CrMn₃S₆ in R3̄, No. 148; hybrid DFT (HSE06); density of states within about 0.4 eV of the Fermi energy: 0.257 states/eV per atom; spin polarisation near the Fermi level: 99.99 %; largest on-site spin moment: 4.458 μB
CaLaGaSi in Amm2, No. 38, neutral Ca vacancy (V_{Ca}), supercell of 28 atoms; DFT (PBEsol); density of states within about 0.4 eV of the Fermi energy: 0.591 states/eV per atom
Mg2RhAu in P4/mmm, neutral Mg-on-Rh antisite, 32-atom cell; mBEEF; density of states within about 0.4 eV of the Fermi energy: 0.292 states/eV per atom
CaAu₇ in Fm3̄m, No. 225, neutral Ca vacancy (V_{Ca}), supercell of 32 atoms; hybrid DFT (HSE06); density of states within about 0.4 eV of the Fermi energy: 0.299 states/eV per atom
TiMoAuAl in Pmmm, neutral Al-on-Ti antisite, 32-atom cell; DFT (PBEsol); density of states within about 0.4 eV of the Fermi energy: 0.624 states/eV per atom
TaMoSe₄, neutral Se vacancy (V_{Se}) (next to 1 Mo and 2 Ta) in a sheet, supercell of 36 atoms; hybrid DFT (HSE06); density of states within about 0.4 eV of the Fermi energy: 0.175 states/eV per atom
Si₅C in P2/m, No. 10; GFN1-xTB (tight binding); density of states within about 0.4 eV of the Fermi energy: 0.182 states/eV per atom
Ag₁₄GaSn in Amm2, No. 38, neutral Ag vacancy (V_{Ag}) (site 7 of 7), supercell of 32 atoms; vdW-DF-cx; density of states within about 0.4 eV of the Fermi energy: 0.288 states/eV per atom
Pt₂Al₃ in P3̄m1, No. 164, Ga at the Al position (Ga_{Al}) (6-fold site), on 1 of 27 sublattice sites; DFT (PBEsol); density of states within about 0.4 eV of the Fermi energy: 0.197 states/eV per atom
RhCu₇ in Fm3̄m, No. 225, neutral H interstitial (Hᵢ), supercell of 32 atoms; optB88-vdW; density of states within about 0.4 eV of the Fermi energy: 0.417 states/eV per atom
L10 VIr in P4/mmm, Mo substituting for V, 1 in 16; DFT (r2SCAN); density of states within about 0.4 eV of the Fermi energy: 0.963 states/eV per atom
Ba₂CuGeSi₂ in Fmmm, No. 69; r2SCAN+SOC; density of states within about 0.4 eV of the Fermi energy: 0.301 states/eV per atom
In₅GaS₈ in I4̄, No. 82; DFT (LDA); density of states within about 0.4 eV of the Fermi energy: 0.251 states/eV per atom
YRuP in P6̄2m, No. 189, neutral P vacancy (V_{P}) (next to 3 Ru and 6 Y), supercell of 27 atoms; DFT (LDA); density of states within about 0.4 eV of the Fermi energy: 0.504 states/eV per atom
hexagonal niobium diboride, Cu at the Nb position (Cu_{Nb}), on 1 of 8 sublattice sites; DFT (r2SCAN); density of states within about 0.4 eV of the Fermi energy: 0.279 states/eV per atom
Ca2BiO4 in Fd-3m; DFT (r2SCAN); density of states within about 0.4 eV of the Fermi energy: 0.347 states/eV per atom